According to DFT-LDA, the Al(Sn) defect (site 2 of 2) in SnSiGe₂ (space group Pmc2₁) (1-in-8 replacement) (remark: doubtful: it includes the strain energy of another functional's geometry) has a substitution energy of -0.09 eV.
At the TM level, the Zn(Al) defect (10-fold site) in Al₈V₄Sc (space group I4/mmm) (1-in-16 replacement) (remark: doubtful: it includes the strain energy of another functional's geometry) shows a substitution energy of 0.66 eV.
At the r2SCAN meta-GGA level, the Gd(Ti) defect in Ruddlesden-Popper TiSr₂O₄ (space group I4/mmm) (1-in-5 replacement) (remark: doubtful: it includes the strain energy of another functional's geometry) shows a substitution energy of 3.86 eV.
According to HSE06 hybrid DFT, the Ga(Au) defect in AuPd₂ (space group I4/mmm) (1-in-9 replacement) (remark: doubtful) has a substitution energy of -1.82 eV.
According to MS0, the Cd(Sn) defect in chalcopyrite SnZnSb₂ (1-in-8 replacement) (remark: doubtful: it includes the strain energy of another functional's geometry) has a substitution energy of 0.46 eV.
According to r2SCAN meta-GGA, the Sr(Ca) defect in InNi₄Ca₂Sb₃ (space group C222) (1-in-6 replacement) has a substitution energy of -0.05 eV.
At the r2SCAN+rVV10 level, Mg substituting for Cu in YCuSnS3 (space group Ama2) (1 in 6) (remark: doubtful: it includes the strain energy of another functional's geometry) shows a substitution energy of -0.30 eV.
At the PET-OMat-S (machine-learned potential) level, the Ag(Ti) defect in D022 Al₃Ti (1-in-16 replacement) shows a substitution energy of 1.88 eV.
At the SevenNet-0 (machine-learned potential) level, Nb substituting for Ta in Ta2Pt3S2Se8 (space group P-1) (1 in 4) (remark: doubtful: it includes the strain energy of another functional's geometry) shows a substitution energy of 0.01 eV.
According to HSE06 hybrid DFT, the Al(As) defect in a sheet of Co₂AsTe₂ (1-in-7 replacement) (remark: doubtful: it includes the strain energy of another functional's geometry) has a substitution energy of 0.92 eV.
At the HSE06 hybrid DFT level, P substituting for Te in K2PtTe2 (space group C2/m) (1 in 14) (remark: doubtful: it includes the strain energy of another functional's geometry) shows a substitution energy of 1.45 eV.
At the HSE06 hybrid DFT level, the Al(Cu) defect in CuO (space group I4/m) (1-in-16 replacement) shows a substitution energy of -6.19 eV.